First-principles data

## MnRh2Ga2Al2 (R-3m)
r2SCAN meta-GGA results
heat of formation: -0.68 eV atom⁻¹